| compound | space group | method | result |
|---|---|---|---|
| Cs2CaCl3F | Immm | r2SCAN+rVV10 | density-of-states mass of conduction electrons 0.43 m_0; electron effective density of states (Nc) at 300 K 7.1e+18 cm^-3; energy separation between the two lowest conduction bands 0.29 eV; valence-band hole effective mass 3.8 m_0; hole density-of-states effective mass 6.3 m_0; effective density of states at the valence band edge at 300 K 4e+20 cm^-3 |
| Ba6MgSi2 | Immm, no. 71 | r²SCAN | ⟨q_Bader⟩(Ba) 0.83 e; ⟨q_Bader⟩(Mg) -1.51 e; ⟨q_Bader⟩(Si) -1.64 e |